Simulation summary

bixbyite diindium trioxide (Ia$\bar{3}$, #206), Zn substitutional on In paired with a Zn substitutional on In, charge -1, spin 1/2, on the In site with 6 O at a mean 2.18 Å and the In site with 6 O at a mean 2.19 Å, about C1 symmetry, nucleus: In with 6 O at 2.14 to 2.21 Å, 3.97 Å from the atom with the most spin | HSE06 (remark: this charge is never the stable one; the isotropic part lacks core polarization) | principal ¹¹⁵In hyperfine value (smallest in size) -41.8 MHz | principal ¹¹⁵In hyperfine value (middle in size) -44.7 MHz | principal ¹¹⁵In hyperfine value (largest in size) -45.2 MHz
InGaZnO$_{4}$ (indium gallium zinc oxide) (P2/m, #10), Sn substitutional on In paired with an In vacancy, Ga and Zn ordered in rows, charge -1, spin 1/2, on the In site with 6 O at a mean 2.19 Å and the In site with 6 O at a mean 2.19 Å, about C1 symmetry, nucleus: In with 6 O at 2.11 to 2.27 Å, 3.98 Å from the atom with the most spin | HSE06 (remark: the isotropic part lacks core polarization) | principal ¹¹⁵In hyperfine value (smallest in size) -2.70 MHz | principal ¹¹⁵In hyperfine value (middle in size) -3.41 MHz | principal ¹¹⁵In hyperfine value (largest in size) -3.47 MHz